formula, space group, case, functional, result
ordered Hf0.25Ti0.75O2, "Cmmm, No. 65", biaxially strained by +1.5% in the (100) plane, r2SCAN, longest Ti bond length in the first coordination shell 2.053 Å; strain perpendicular to the (100) plane -0.627 %
WTiO4, C2/m, -0.5% biaxial strain in the (001) plane, PBE, longest Ti bond length in the first coordination shell 1.976 Å; strain perpendicular to the (001) plane 0.260 %
Pd2CoTi3Ge3, "Amm2, No. 38", under uniaxial strain of +1% in the [001] direction, PBE, longest Ti bond length in the first coordination shell 3.046 Å; ⟨ε⊥⟩ -0.346 %
TiHfN, "Cmmm, No. 65", under uniaxial strain of +3.6% in the [001] direction, PBEsol, longest Ti bond length in the first coordination shell 2.122 Å; ⟨ε⊥⟩ -0.763 %
ordered Hf0.5Ti0.5N, "Pmmn, No. 59", -, PBEsol, longest Ti bond length in the first coordination shell 2.200 Å
FeB-type TiSi, "Pnma, No. 62", under uniaxial strain of +0.8% in the [001] direction, PBEsol, longest Ti bond length in the first coordination shell 2.748 Å; ⟨ε⊥⟩ -0.171 %
Al8MoTi3, "Imm2, No. 44", -, PBEsol, longest Ti bond length in the first coordination shell 3.048 Å
TiTaSi4, F222, at 4 GPa, PBE, longest Ti bond length in the first coordination shell 3.206 Å; dilatation ΔV/V -2.348 %